DFT results

| Compound | Case | Functional | Remark | Thermodynamic transition level ε(+2/+1) relative to the valence band maximum of amorphous InGaZn$_{4}$O$_{7}$ [eV] | Thermodynamic transition level (+2/+1), energy below the conduction band minimum of amorphous InGaZn$_{4}$O$_{7}$ [eV] | Thermodynamic transition level ε(+2/+1) relative to the valence band maximum of amorphous HfO$_{2}$ [eV] | Thermodynamic transition level (+2/+1), energy below the conduction band minimum of amorphous HfO$_{2}$ [eV] |
|---|---|---|---|---|---|---|---|
| In interstitial near the amorphous HfO$_{2}$/amorphous InGaZn$_{4}$O$_{7}$ interface | on the a-HfO$_{2}$ side, 0.4 Å from interface 1, bonds to O: 4 at charge +3, 3 at charge +1 | HSE | one site in one model; one charge is only metastable; includes a wider rearrangement of the stack; the defect moves or rebonds away from this site; not converged with the cell's size; this method missed its lab check | 2.52 | -0.05 | 2.24 | 3.32 |